Compound  Space group  Case  Functional  Work function [eV]
SrRhGa<sub>3</sub>  I4mm  (100)-oriented surface, 6.5 Å film  HSEsol  3.64